Simulation summary

B3LYP-D4/C-PCM with no outer waters run on triply charged cation [Ga(C3H4N2)3(H2O)3]³⁺ in water, octahedral, singlet, ligand bound by 3 ring N, protonated at ring N ×3; ligand, in any protonation state: imidazole finished: highest harmonic wavenumber = 3803 cm-1
rev-vdW-DF2 run on reaction TiCpCl3* → TiCl3* + (Cp)* on Al-terminated Al3Ti(110) precovered with 2.9 CH3CH(CH2)CH3 per nm², 1.4 nm² surface supercell (remark: the barrier may be too high, as the path starts above the reactants' lowest state; the layer rearranges into a higher form than its reference, and a lower one may exist; the search may have missed a lower arrangement of the layer) finished: Ti-C distance in the transition state (breaking bond) = 2.96 Å, magnitude of the transition state's imaginary frequency (rigid slab) = 51 cm-1, zero-point correction to the forward barrier = -0.07 eV
hybrid DFT (HSE06) run on CdMg3Te4 [P-43m, No. 215], Ga-for-Cd substitution, atomically ordered alloy, each species in equilibrium with its pure elemental phase (remark: not checked against measurements) finished: formation energy with Fermi level in mid gap = 0.58 eV, most stable charge with Fermi level in mid gap = 1 e, formation energy with Fermi level at valence band top (charge +1) = -0.79 eV, formation energy with Fermi level at valence band top (charge 0) = 1.29 eV, formation energy with Fermi level at valence band top (charge -1) = 3.43 eV
HSE06 on r²SCAN geometries run on a-Ga-Zn-O (cation ratio Ga:Zn = 5:1), Ga atom (bonded to 5 O at 1.90 to 1.95 Å), defect-free, melt-quenched sample 5 (remark: such values missed their lab check; a learned potential made the glass) finished: quadrupole coupling C_Q of ⁷¹Ga = 18.4 MHz
r²SCAN on HSE06 geometries run on monoclinic zirconium oxide, C-for-O substitution next to a N-for-O substitution, charge +2, spin 1/2, on the O site with 3 Zr at a mean 2.09 Å and the O site with 3 Zr at a mean 2.09 Å, about C1 symmetry, nucleus: Zr with 6 O at 2.04 to 2.29 Å and 1 C at 2.41 Å, 2.41 Å from the atom with the most spin finished: net spin on the atom (in its Voronoi cell) = 0.054 electrons
DFT (r2SCAN) run on amorphous In-Ga-Zn oxide (In:Ga:Zn = 2:3:1), Ga atom (bonded to 5 O; 3.95 Å from the defect) at an O vacancy (charge 0; the missing O was bonded to 1 In, 1 Ga and 1 Zn; nearest metals In at 1.8 Å, Ga at 2.0 Å, Zn at 2.2 Å, In at 3.3 Å and In at 3.5 Å) (remark: not checked against measurements; a learned potential made the glass; includes a lasting rearrangement of the glass; with the core hole its sign may differ) finished: initial-state Ga 1s binding-energy shift (relative to its element's mean in the defect-free film) = 0.36 eV, initial-state Ga 1s binding-energy shift (relative to the same atom without the defect) = -0.04 eV
PBE0-D3(BJ)/SMD//B3LYP-D4 run on splitting of the silicon–nitrogen bond of SiF2-NH in the SiF2NH(SiH2NH) ring, a molecular model of silicon nitride, on reaction with HF in water, 3 added explicit waters, c(etchant) = 1 mol/L, associative path instead of the lowest path located (remark: this method missed its lab check; ωB97M-V's Si-N barriers are far below those from measured etch rates) finished: Gibbs energy barrier at 25 °C (largest rise from the reactants or any minimum reached first) = 39.9 kJ/mol
DFT (r2SCAN) run on interstitial fluorine at the (111) twin boundary in NiSi (MnP structure type), most stable interstitial site that displaces no host atom, one solute atom per 1.14 nm² (remark: not checked against measurements) finished: segregation energy from an interstitial site in bulk NiSi (negative if bound) = -1.56 eV
DFT (r2SCAN) run on near-interface N-Si2 dangling bond in the Si3N4/Si(001) system, 1.6 Å into the amorphous Si3N4 from interface 1, total charge 0, reaction: N-H → bare N + H in a nearby bond (remark: one path at one site in one model; the bonds that change differ from those named; the products have a lower arrangement; not checked against measurements) finished: reverse barrier = 0.62 eV, reaction energy (final less initial state) = 1.65 eV
rev-vdW-DF2 run on bare rutile SnO2(110), ordered monolayer of the sulfonic acid C18H38O3S (R-SO3H → RSO3* + H*, R = octadecyl, H* on a surface anion), 2.33 molecules per nm², 1 per cell (remark: this kind of calculation missed its lab check; sensitive to the slab's thickness; such changes were mostly too negative) finished: change in work function on coating (the step in the vacuum level, with no band bending) = -1.19 eV
PBEsol on HSE06 geometries run on HfO2/SiO2/Si0.75Ge0.25(001) (channel strained to Si), Si dangling bond (backed by two Ge and one Si) with added Cl (charge 0; 0.1 Å into the Si0.75Ge0.25 from the Si0.75Ge0.25/SiO2 interface at the channel's lower face; nearest its centre are Cl at 1.0 Å, Si at 1.0 Å and Ge at 2.7 Å) in a stack (remark: atoms' shifts narrowly missed their lab check; one small model of the interface; the alloy is an ordered stand-in) finished: initial-state Si 2p binding-energy shift caused by the defect (one atom 3.8 Å from the defect's centre) = 0.06 eV, initial-state O 1s binding-energy shift caused by the defect (one atom 3.9 Å from the defect's centre) = -0.06 eV, initial-state O 1s binding-energy shift caused by the defect (one atom 4.1 Å from the defect's centre, the lower in value of 2 sorts there) = 0.02 eV, initial-state O 1s binding-energy shift caused by the defect (one atom 4.1 Å from the defect's centre, the higher in value of 2 sorts there) = 0.10 eV, initial-state Si 2p binding-energy shift caused by the defect (mean over 2 atoms 4.3 Å from the defect's centre) = 0.01 eV, initial-state Si 2p binding-energy shift caused by the defect (one atom 4.4 Å from the defect's centre) = 0.00 eV
PBEsol on HSE06 geometries run on alpha-quartz germanium oxide [P3_121, No. 152], F-for-O substitution next to a Hf-for-Ge substitution, charge 0, spin 1/2, about C1 symmetry, nucleus: F with 1 Hf at 1.97 Å, part of the defect, 2.41 Å from the atom with the most spin (remark: this charge is never the stable one) finished: net spin on the atom (in its Voronoi cell) = 0.109 electrons
HSE06 on r²SCAN geometries run on amorphous Ga2O3, Ga atom (bonded to 5 O at 1.87 to 2.09 Å), defect-free, quenched sample 5 (remark: such values missed their lab check; a learned potential made the glass) finished: quadrupole coupling C_Q of ⁷¹Ga = -14.4 MHz
DD-PBE0 on HSE06 geometries run on HfO2 (hafnium dioxide) [Pca2_1, No. 29], Ti-for-Hf substitution next to a native O interstitial, charge -1, spin 1/2, about C1 symmetry, nucleus: Ti with 7 O at 1.86 to 2.44 Å, part of the defect, 2.96 Å from the atom with the most spin (remark: transition-metal guests' couplings missed their lab check; this charge is never the stable one; the electron may be partly the host's own) finished: isotropic ⁴⁷Ti hyperfine coupling a = 1.94 MHz, axial ⁴⁷Ti hyperfine coupling b (A∥ = a + 2b) = 0.18 MHz
HISS run on wurtzite aluminium nitride, Sb-for-N substitution, total spin moment of 1 μB in the +1 charge state and 0 μB in the 0 charge state (remark: the carrier changes its orbital on the way; from an extrapolated curve; such barriers missed their lab check, and real ones can be far lower) finished: classical capture barrier from the configuration-coordinate curves (hole capture at charge 0) = 0.85 eV
rev-vdW-DF2 run on reaction Ir(C2H4)2(Cp)* → Ir(C2H4)(Cp)* + C2H4* on Ir(111) precovered with 5.6 CO per nm², 1.61 nm² surface supercell (remark: this method missed its lab check on clean surfaces' barriers; DFT didn't follow the whole path) finished: activation barrier from the adsorbed reactant = 1.35 eV, energy of the transition state relative to the gas-phase reactant = 0.39 eV
transition-state theory on RPBE//r²SCAN+rVV10 run on β-Si3N4(0001) surface with 6.0 NH2/nm² and 6.0 NH/nm², reaction N-Zr(C5H5)(NH2)(NMe2)* + NH3 → N-Zr(C5H5)(NH2)2* + HNMe2 (co-reactant's ligand exchange; following N-H* + ZrCp(NMe2)3 → N-Zr(C5H5)(NMe2)2* + HNMe2 and then N-Zr(C5H5)(NMe2)2* + NH3 → N-Zr(C5H5)(NH2)(NMe2)* + HNMe2; the grafted Zr is bonded to one NH of the surface), 1.50 nm² surface cell (remark: r2SCAN+rVV10 missed its lab check on barriers) finished: log10 of the rate of crossing the barrier in s⁻¹ (from the gas at 1 Torr, per free site, 100 °C) = -15.0, log10 of the rate of crossing the barrier in s⁻¹ (from the gas at 1 Torr, per free site, 200 °C) = -11.3, log10 of the rate of crossing the barrier in s⁻¹ (from the gas at 1 Torr, per free site, 300 °C) = -8.8, log10 of the rate of crossing the barrier in s⁻¹ (from the gas at 1 Torr, per free site, 400 °C) = -7.1
ωB97X-D3(BJ) run on gas-phase ligand exchange Ni(CH2CHCH2)Cp + Ga(CH3)3 → Ni(CH3)Cp + Ga(CH2CHCH2)(CH3)2 finished: reaction entropy at 298 K and 1 bar = 51.5 J/(mol K), zero-point contribution to the reaction enthalpy = -4.6 kJ/mol
DFT (r2SCAN) run on TiN (titanium mononitride) [Fm-3m, No. 225], Re interstitial migration finished: Bader charge of Re (in the lowest state) = 0.48 e, magnetic moment of Re (in the lowest state) = 0 μB, relaxation volume (in the lowest state) = 25.9 Å³, shortest Re-N distance (in the lowest state) = 1.94 Å, shortest Re-Ti distance (in the lowest state) = 2.14 Å
DFT (r2SCAN) run on amorphous In-Ga-Zn oxide (In:Ga:Zn = 2:1:3), Zn atom (bonded to 3 O; to 4 O without the defect; 1.91 Å from the defect) at an O vacancy (charge 0; the missing O was bonded to 1 Ga and 3 Zn; nearest metals Ga at 1.6 Å, Zn at 1.7 Å, Zn at 1.9 Å, Zn at 2.4 Å and Zn at 3.4 Å) (remark: not checked against measurements; a learned potential made the glass; with the core hole its sign may differ) finished: initial-state Zn 1s binding-energy shift (relative to its element's mean in the defect-free film) = 0.57 eV, initial-state Zn 1s binding-energy shift (relative to the same atom without the defect) = 0.64 eV
optB86b-vdW on r²SCAN geometries run on TaN (tantalum mononitride) [P-62m, No. 189], Mn interstitial migration (remark: not checked against measurements; may not be converged with the cell's size; a lower path may be missing) finished: solution energy at the highest saddle (against bulk Mn) = 7.84 eV
r²SCAN+rVV10 run on amorphous Al2O3 with a surface OH density of 7.2 nm⁻², N atom (bonded to 2 C and Zr) of intact adsorbed ZrCp(NMe2)3, surface coverage 0.45 nm⁻² (remark: one small patch, and a learned potential made the glass; the surface is metastable, as it has a lower form; at best metastable, as a reacted form is lower; a bond of the surface opens) finished: shortest bond length N-C = 1.44 Å, longest bond length N-C = 1.46 Å, bond length N-Zr = 2.04 Å, height above the adsorbate-free surface's top heavy atom = 3.1 Å
LAK on r²SCAN geometries run on amorphous In-Ga-Zn-O (In:Ga:Zn = 1:2:1), In atom (bonded to 4 O; to 5 O without the defect; 2.23 Å from the defect) at an O vacancy (charge 0; the missing O was bonded to 2 In and 1 Ga; nearest metals Zn at 1.5 Å, Ga at 1.8 Å, In at 2.2 Å, In at 2.4 Å and In at 3.7 Å) (remark: such values missed their lab check, which had only other elements; a learned potential made the glass) finished: quadrupole coupling C_Q of ¹¹⁵In = -247 MHz
HSE06 on r²SCAN geometries run on amorphous In-Ga-Zn oxide (In:Ga:Zn = 2:1:1), O atom (bonded to 1 In, 2 Ga and 1 Zn at 1.89 to 2.36 Å), defect-free, quenched sample 8 (remark: such values missed their lab check; a learned potential made the glass) finished: quadrupole coupling C_Q of ¹⁷O = -3.56 MHz
LC-ωPBE-D3(BJ)/SMD//B3LYP-D4 run on the aqueous oxidation of the Si-H bond of Si-H on the dimer of a nine-atom cage cut from Si(100) and capped with H (a cluster model of silicon) by H2SO5, 3 further explicit waters, etchant at 1 mol/L, its parts already together, one-step oxidation (remark: this method missed its lab check) finished: Gibbs energy of the reactant complex relative to the separated reactants (25 °C) = 21.6 kJ/mol, Gibbs energy of the transition state relative to the separated reactants (Si-O forms, H-O forms, Si-H breaks, O-O breaks and H transfer, 25 °C) = 151.8 kJ/mol, Gibbs energy of the product complex relative to the separated reactants (25 °C) = -402.4 kJ/mol
G0W0@ωB97X-D3(BJ)//ωB97X-D3(BJ) run on gaseous TeO3, name: tellurium trioxide (remark: not checked against measurements) finished: binding energy of occupied level 2 (counted from the highest, with levels of like energy grouped) = 12.9 eV, binding energy of occupied level 3 (counted from the highest, with levels of like energy grouped) = 15.2 eV, binding energy of occupied level 4 (counted from the highest, with levels of like energy grouped) = 15.3 eV, binding energy of occupied level 5 (counted from the highest, with levels of like energy grouped) = 19.7 eV, binding energy of occupied level 6 (counted from the highest, with levels of like energy grouped) = 30.0 eV, binding energy of occupied level 7 (counted from the highest, with levels of like energy grouped) = 32.0 eV
DD-r²SCAN run on hexagonal La2O3 [P-3m1], Sb on La's site, net spin 0 μB at charge +2 and 1 μB at charge +1, in a metastable form at charge +2 (remark: one charge is never the lowest (negative U); such values missed their lab check) finished: vertical emission energy if radiative (electron capture at charge +2) = 1.94 eV, vertical photoionization energy (electron release from charge +1) = 5.12 eV
binary-encounter-Bethe (BEB) theory on G0W0 levels//ωB97X-D3(BJ) run on gaseous Fe(dmbd), name: (2,3-dimethylbutadiene)iron (remark: not checked against measurements) finished: total electron-impact ionization cross section at 50 eV = 19.9 Å², total electron-impact ionization cross section at 70 eV = 21.0 Å², total electron-impact ionization cross section at 100 eV = 20.6 Å², total electron-impact ionization cross section at 200 eV = 16.7 Å², total electron-impact ionization cross section at 500 eV = 10.1 Å², total electron-impact ionization cross section at 1000 eV = 6.20 Å²
r²SCAN+rVV10//rev-vdW-DF2 run on dissociation of adsorbed Cu(P(CH3)3) into adsorbed Cu and adsorbed P(CH3)3 on Al/Cu-terminated θ-CuAl2(101) (remark: the same calculation in rev-vdW-DF2 missed its lab check) finished: activation barrier from the adsorbed reactant = 0.74 eV
LAK on r²SCAN geometries run on amorphous In-Ga-Zn-O (In:Ga:Zn = 1:3:6), O atom (bonded to 1 In, 1 Ga and 1 Zn; 3.48 Å from the defect) at an O vacancy (charge 0; the missing O was bonded to 1 In, 1 Ga and 2 Zn; nearest metals Zn at 1.6 Å, Zn at 1.7 Å, In at 2.2 Å, Ga at 2.4 Å and Zn at 2.8 Å) (remark: such values missed their lab check; a learned potential made the glass) finished: quadrupole coupling C_Q of ¹⁷O = 3.09 MHz
r²SCAN+rVV10 run on ZnO in the flat-layer P6_3/mmc-type hexagonal structure (planarity imposed), with Na on 25% and Al on 25% of cation sites, zero external stress, random alloy modelled by one Zn24Na12Al12O48 SQS finished: effective coordination number of Zn = 4.3, mean bond length of Zn = 2.017 Å, effective coordination number of Na = 4.6, mean bond length of Na = 2.230 Å, effective coordination number of Al = 4.3, mean bond length of Al = 1.841 Å
harmonic transition-state theory on r²SCAN+rVV10//rev-vdW-DF2 run on the reaction ZrCp2Cl2* + SiCl3* → ZrCp2Cl* + SiCl4* on Si-terminated ZrSi2(021) (axes c < a < b) (remark: the same calculation in rev-vdW-DF2 missed its lab check on barriers) finished: log10 of the forward rate constant in s⁻¹ (200 °C, per site at unit coverages) = -1.0, log10 of the forward rate constant in s⁻¹ (300 °C, per site at unit coverages) = 1.2, log10 of the forward rate constant in s⁻¹ (400 °C, per site at unit coverages) = 2.8